Computed values

With DFT-LDA, we obtain for Cu2CaSe2 (#164) (remark: without LO-TO splitting) a highest-frequency Γ mode without LO–TO splitting of 225 cm⁻¹.
Calculations on CdCaAsH (#186) (+1% [11-20] uniaxial strain) with DFT (PBEsol) (remark: without LO-TO splitting) yield a highest-frequency Γ mode without LO–TO splitting of 1330 cm⁻¹.